Simulation summary

At the LAK on r2SCAN geometries level, a Ga atom (bonded to 4 O at 1.81 to 1.89 Å) (the higher in coupling of 2 such) in a-In-Ga-O (cation ratio In:Ga = 1:5) (non-defective cell, melt-quench realization 4) (remark: such values missed their lab check; a learned potential made the glass) shows a gallium-71 quadrupolar coupling C_Q of 18.6 MHz.